First-principles data

[PBEsol+U] BaPdO3 in P63/mmc: average electron effective mass = 0.96 m_e